PBEsol run on Y₅P₄Sb (No. 166), ε_biax = -3% in the (101̄0) plane finished: density of electronic states g(E) within roughly 0.2 eV on either side of the Fermi level = 0.170 states/eV per atom, strain energy per atom = 22.46 meV per atom, average in-plane normal stress (+ tensile, − compressive) = -5.229 GPa
TASK run on BiKN₂ (No. 227) finished: density of electronic states g(E) within roughly 0.2 eV on either side of the Fermi level = 0.759 states/eV per atom
LDA run on Al₂Ir₂FeMnNb₂ (No. 115) finished: density of electronic states g(E) within roughly 0.2 eV on either side of the Fermi level = 0.305 states/eV per atom, spin polarization around the Fermi energy = 64.99 %, GH = 97.60 GPa, VRH Young's modulus = 259.2 GPa, elastic stiffness coefficient c11 = 389.6 GPa, elastic stiffness coefficient c12 = 164.7 GPa
PBEsol+U run on PbPtDy (No. 216) (remark: not the ground state; doubtful: the cells may be in different spin or electronic states, so their differences needn't come from the stated change) finished: density of electronic states g(E) within roughly 0.2 eV on either side of the Fermi level = 2.864 states/eV per atom, average electron speed at the Fermi level = 1.300 10⁵ m/s, spin polarization around the Fermi energy = -61.98 %, max. atomic spin moment ms = 4.481 Bohr magnetons
LDA run on AgPd₂ (No. 139) finished: density of electronic states g(E) within roughly 0.2 eV on either side of the Fermi level = 1.155 states/eV per atom, average electron speed at the Fermi level = 3.080 10⁵ m/s
PBEsol run on Co3AuSn6 (R-3m) finished: density of electronic states g(E) within roughly 0.2 eV on either side of the Fermi level = 0.546 states/eV per atom, GH = 47.42 GPa, VRH Young's modulus = 124.6 GPa, elastic stiffness coefficient c11 = 163.9 GPa, elastic stiffness coefficient c12 = 86.04 GPa, elastic stiffness coefficient c13 = 81.81 GPa
PBEsol run on CoIn4Cu5 (P3m1), on the lattice of CoAg4Cu5 finished: density of electronic states g(E) within roughly 0.2 eV on either side of the Fermi level = 0.515 states/eV per atom, max. atomic spin moment ms = 1.182 Bohr magnetons
LDA run on Ga₅IrU (No. 123) finished: density of electronic states g(E) within roughly 0.2 eV on either side of the Fermi level = 0.573 states/eV per atom
SCAN run on Co₂NbSi (No. 225) finished: density of electronic states g(E) within roughly 0.2 eV on either side of the Fermi level = 0.314 states/eV per atom, average electron speed at the Fermi level = 4.700 10⁵ m/s, spin polarization around the Fermi energy = 77.90 %, max. atomic spin moment ms = 1.408 Bohr magnetons
r2SCAN run on PbGeTe6 (P4/mmm) finished: density of electronic states g(E) within roughly 0.2 eV on either side of the Fermi level = 0.380 states/eV per atom
LDA run on CuSiS₂Se (No. 12), ε_biax = +1.2% in the (001) plane finished: density of electronic states g(E) within roughly 0.2 eV on either side of the Fermi level = 0.596 states/eV per atom
LDA run on Cu5SnSi (P4/mmm), -3% uniaxial strain along [110] finished: density of electronic states g(E) within roughly 0.2 eV on either side of the Fermi level = 0.285 states/eV per atom